Computed values

Experiment gives Ni on GaAs a Schottky barrier for electrons of 0.77 eV (n-type, NH4OH:H2O2:H2O etched (residual oxide 8-10 A), as-deposited contact, current-voltage) and a Schottky barrier for holes of 0.62 eV (p-type, I-V). When Ni on a GaAs (001) substrate is calculated with r2SCAN with HSE06 band edges (remark: this method failed a lab check: a barrier's change between two contacts on one III–V crystal; this method failed a lab check: a barrier's change between two nitrides or other such compounds on Si or Ge), the electron injection barrier is 0.706 eV and the hole injection barrier is 0.519 eV.